First-principles data

Compound; Symmetry; System; Functional; Lead Bader net charge at a total defect charge of 0 [e]
Ge4SeS3; P-1; lead dopant on a germanium site, ordered alloy, Wyckoff position 2i, coordinated by 3 S at an average distance of 2.44 Å; r²SCAN+rVV10; 1.02